Computed values

HfNbAl6 in C2/m, Ge substituting for Al (next to 8 Al, 3 Hf and 1 Nb), 1 in 18; r2SCAN (remark: doubtful: it includes the strain energy of another functional's geometry); substitutional energy: 0.22 eV
platinum selenide (PtSe) in No. 131, Sb$_{Se}$, site fraction 1/16; r2SCAN; substitutional energy: 1.23 eV
RbReO$_{4}$ (rubidium perrhenate) in No. 15, Tc$_{Re}$, site fraction 1/4; PBEsol (remark: doubtful); substitutional energy: 0.28 eV
TiMoS4 in P-6m2, Sb substituting for S (next to 3 Mo), 1 in 16; PET-MAD-S 1.6 (machine-learned potential) (remark: doubtful: it includes the strain energy of another functional's geometry); substitutional energy: 1.98 eV
potassium magnesium phosphide (KMgP) in No. 67, Ca$_{K}$, biaxially strained by -4.5% in the ordered crystal's own (110) plane, 1 out of 8; PBEsol; substitutional energy: 0.56 eV
ordered Hg$_{0.5}$Zn$_{0.5}$Se in No. 156, Ga$_{Zn}$ (site 2 of 2), site fraction 1/8; PET-MAD-S 1.6 (machine-learned potential); substitutional energy: 0.46 eV
GaS, Te substituting for S in a sheet, 1 in 18; PBE; substitutional energy: 0.78 eV
orthorhombic lanthanum scandate, Sr$_{La}$, site fraction 1/8; r2SCAN+rVV10+SOC (remark: doubtful: it includes the strain energy of another functional's geometry); substitutional energy: 4.04 eV